With r2SCAN + transition-state theory, we obtain for interstitial H in amorphous Ga-Zn oxide (Ga:Zn = 2:1) (168-atom sample no. 7) (remark: a learned potential made the glass; the activation energy is too high, to judge by measurements) a log10 of the defect diffusivity in cm²/s, charge +1, 100 °C of -15.2, a log10 of the defect diffusivity in cm²/s, charge +1, 200 °C of -12.6 and a log10 of the defect diffusivity in cm²/s, charge +1, 300 °C of -10.9. With DD-PBE0 + transition-state theory with r2SCAN prefactors, we obtain for interstitial H in amorphous In-Hf oxide (In:Hf = 5:1) (155-atom sample no. 6) (remark: a learned potential made the glass; the activation energy is too high, to judge by measurements on In-Ga-Zn oxides) a log10 of the defect diffusivity in cm²/s, charge +1, 100 °C of -22.1, a log10 of the defect diffusivity in cm²/s, charge +1, 200 °C of -17.4, a log10 of the defect diffusivity in cm²/s, charge +1, 300 °C of -14.3 and a log10 of the defect diffusivity in cm²/s, charge +1, 400 °C of -12.2. Calculations on H interstitial in an amorphous In-Zn mixed oxide (In:Zn = 2:1 by moles of metal) (N = 168 atoms, sample 8) with HISS + transition-state theory with r2SCAN prefactors (remark: a learned potential made the glass; the activation energy is too high, to judge by measurements; corrected for the glass's own relaxation) yield a log10 of the defect diffusivity in cm²/s, charge +1, 100 °C of -18.5, a log10 of the defect diffusivity in cm²/s, charge +1, 200 °C of -14.7, a log10 of the defect diffusivity in cm²/s, charge +1, 300 °C of -12.2 and a log10 of the defect diffusivity in cm²/s, charge +1, 400 °C of -10.5. Calculations on H interstitial in an amorphous Sn-Zn mixed oxide (Sn:Zn = 1:1 by moles of metal) (N = 155 atoms, sample 3) with DD-PBE0 + transition-state theory with r2SCAN prefactors (remark: a learned potential made the glass; the activation energy is too high, to judge by measurements on In-Ga-Zn oxides) yield a log10 of the defect diffusion coefficient in cm²/s at 100 °C, with the Fermi level at the CBM and trapping at charge -1 of -17.0, a log10 of the defect diffusion coefficient in cm²/s at 200 °C, with the Fermi level at the CBM and trapping at charge -1 of -13.6, a log10 of the defect diffusion coefficient in cm²/s at 300 °C, with the Fermi level at the CBM and trapping at charge -1 of -11.5 and a log10 of the defect diffusion coefficient in cm²/s at 400 °C, with the Fermi level at the CBM and trapping at charge -1 of -10.1. With HISS + transition-state theory with r2SCAN prefactors, we obtain for H interstitial in an amorphous Ga-Zn mixed oxide (Ga:Zn = 1:1 by moles of metal) (N = 162 atoms, sample 4) (remark: a learned potential made the glass; the activation energy is too high, to judge by measurements) a log10 of the defect diffusivity in cm²/s, charge +1, 100 °C of -19.3, a log10 of the defect diffusivity in cm²/s, charge +1, 200 °C of -15.6, a log10 of the defect diffusivity in cm²/s, charge +1, 300 °C of -13.1 and a log10 of the defect diffusivity in cm²/s, charge +1, 400 °C of -11.4. With HISS + transition-state theory with r2SCAN prefactors, we obtain for an interstitial H atom in amorphous InGaSnZnO of composition In:Ga:Sn:Zn = 2:1:1:2 (N = 145 atoms, sample 6) (remark: a learned potential made the glass; the activation energy is too high, to judge by measurements on In-Ga-Zn oxides) a log10 of the defect diffusivity in cm²/s, charge +1, 100 °C of -23.2, a log10 of the defect diffusivity in cm²/s, charge +1, 200 °C of -18.4, a log10 of the defect diffusivity in cm²/s, charge +1, 300 °C of -15.2 and a log10 of the defect diffusivity in cm²/s, charge +1, 400 °C of -13.0. Calculations on H_i in a melt-quenched a-InGaZnO4 model, dT/dt = -270 K/ps during the quench (N = 168 atoms, sample 3) with r2SCAN + transition-state theory (remark: a learned potential made the glass; the activation energy is too high, to judge by measurements) yield a log10 of the defect diffusivity in cm²/s, charge +1, 100 °C of -21.6 and a log10 of the defect diffusivity in cm²/s, charge +1, 200 °C of -17.3.